Simulation summary

We ran HSE06 hybrid DFT on LaPt2ScZn in I-4m2 and found that its calculated E_gap is 0.00 eV.
We ran DFT (PBEsol) on CdHg2Te3 in Cmc21 (remark: without LO-TO splitting) and found that its maximum zone-center phonon frequency (no LO-TO splitting) is 149 1/cm.
When GePt2 in P63/mmc is calculated with RPA@r2SCAN, the formation energy is -0.21 eV per atom.
When NbSiW in Pnma (fixed HfWSi cell) is calculated with DFT (PBEsol), the DOS near EF (about ±0.4 eV) is 0.657 states/eV per atom.